Formula, Symmetry, System, Theory, Result
ordered Sc0.5In0.25Al0.25N, R-3m, (0001)-plane biaxial strain: -1.5%, rMS-RPBEl, calculated band gap 1.63 eV
GaAg2BSe3S, P1, -, PET-OMAD-S (machine-learned potential), shear modulus (Hill average) 21.51 GPa; Young's modulus (Hill average) 57.87 GPa; highest zone-centre vibration of the computed cell 599.2 cm⁻¹; energy of mixing from Ag2GaBS4 and Ag2GaBSe4 in the I-4 structure 0.646 meV/atom; Poisson's ratio (Hill average) 0.345; longitudinal speed of sound in a polycrystal 3.984 km/s